Computed values

Ba2NiUO6 (Fm-3m)
functional: r2SCAN+U
remark: the magnetic order is undecided
net magnetization: 0.2 μ_B/atom

ordered Cd0.25Zn0.75S (I-42m, No. 121)
functional: hybrid DFT (HSE06)
net magnetization: 0.0 μ_B/atom

Sr4LaTe5 (I4/mmm)
functional: r2SCAN+rVV10
net magnetization: 0.0 μ_B/atom

BaAs2S4 (P1, No. 1)
functional: r2SCAN+rVV10
net magnetization: 0.0 μ_B/atom

Y3Rh2Au3 (P4/mmm, No. 123)
functional: DFT (r2SCAN)
net magnetization: 0.0 μ_B/atom

Zn2SiTe4 (I-4, No. 82)
functional: hybrid DFT (HSE06)
net magnetization: 0.0 μ_B/atom

Cs2LiNbS4 (Fddd, No. 70)
functional: r2SCAN+rVV10
net magnetization: 0.0 μ_B/atom

CaMoO3 (Pnma, No. 62)
functional: r2SCAN+U+rVV10
net magnetization: 0.0 μ_B/atom

CdSnSbP (Cc, No. 9)
functional: DFT (r2SCAN)
net magnetization: 0.0 μ_B/atom

NiVF6 (R-3, No. 148)
functional: DFT (r2SCAN)
net magnetization: 0.0 μ_B/atom

KCuO2 (Cmcm)
functional: r2SCAN+U
net magnetization: 0.0 μ_B/atom

BaLa4Ti4O15 (P3c1, No. 158)
functional: hybrid DFT (HSE06)
net magnetization: 0.0 μ_B/atom

Li3MoO4 (P-1)
functional: DFT (r2SCAN)
net magnetization: 0.0 μ_B/atom

Mg2InSbO6 (R3, No. 146)
functional: DFT (r2SCAN)
net magnetization: 0.0 μ_B/atom

wolframite-type MnMoO4
functional: r2SCAN+U
net magnetization: 0.0 μ_B/atom

AlPO4 (I-4, No. 82)
functional: r2SCAN+rVV10
net magnetization: 0.0 μ_B/atom